First-principles data

Crystal	System	Method	Result
wurtzite aluminum nitride	mercury dopant on an aluminum site, charge +1, spin 1, about Cs symmetry, nucleus: N with 3 Al at 1.85 to 1.90 Å and 1 Hg at 2.11 Å, 3.52 Å from the atom with the most spin, mean of 2 alike	PBEsol on HSE06 geometries	isotropic hyperfine parameter A_iso of ¹⁴N 1.16 MHz; dipolar hyperfine coupling T of ¹⁴N (A∥ = A_iso + 2T) 3.20 MHz; e²Qq/h (¹⁴N) 2.63 MHz; Voronoi spin population of the atom 0.167 electrons
zincblende boron nitride	hydrogen-vacancy pair (Hᵢ–V(B)), charge -1, spin 1/2, about Cs symmetry, nucleus: N with 3 B at 1.52 to 1.53 Å, with the most spin	HSE06	isotropic hyperfine parameter A_iso of ¹⁴N 46.2 MHz; dipolar hyperfine coupling T of ¹⁴N (A∥ = A_iso + 2T) 34.5 MHz; e²Qq/h (¹⁴N) 2.62 MHz; quadrupolar asymmetry parameter ηQ 0.05; Voronoi spin population of the atom 0.634 electrons; spin-up minus spin-down s occupation in the atom's PAW sphere 0.025 electrons
β-silicon nitride	hafnium-boron pair (Hf(Si)–B(Si)), charge 0, spin 1/2, about Cs symmetry, nucleus: N with 1 B at 1.56 Å and 2 Si at 1.73 to 1.74 Å, 2.5 Å from the atom with the most spin, mean of 2 alike	PBEsol on HSE06 geometries	isotropic hyperfine parameter A_iso of ¹⁴N 3.13 MHz; dipolar hyperfine coupling T of ¹⁴N (A∥ = A_iso + 2T) 3.37 MHz; e²Qq/h (¹⁴N) -2.09 MHz; Voronoi spin population of the atom 0.063 electrons
hexagonal gallium(III) nitride	iridium dopant on a gallium site, charge 0, spin 1, about Cs symmetry, nucleus: N with 3 Ga at 1.92 to 1.93 Å and 1 Ir at 2.13 Å, 2.13 Å from the atom with the most spin	DD-PBE0 on HSE06 geometries	isotropic hyperfine parameter A_iso of ¹⁴N 16.5 MHz; dipolar hyperfine coupling T of ¹⁴N (A∥ = A_iso + 2T) 3.33 MHz; e²Qq/h (¹⁴N) 0.29 MHz; Voronoi spin population of the atom 0.196 electrons